First-principles data

PBEsol run on ScNiF5 (#15), neutral fluorine vacancy (VF) (3-fold site), supercell size: 28 atoms, reference: pure elements (remark: not the ground state) finished: formation energy = 4.06 eV
WC run on Sn2S3, neutral tin vacancy (VSn) (6-fold site) in a sheet, 30-atom simulation cell, S-rich chemical potentials (remark: doubtful: it includes the strain energy of another functional's geometry) finished: formation energy = 1.62 eV